First-principles data

| Compound | Space group | Case | Theory | E_strain [meV per atom] | Direction-averaged in-plane stress σip (positive for tension) [GPa] |
|---|---|---|---|---|---|
| Ge₂N₂O | Cmc2₁ | (100) biaxial strain, ε = -1.2% | MACE-MPA-0 (machine-learned potential) | 2.417 | -2.323 |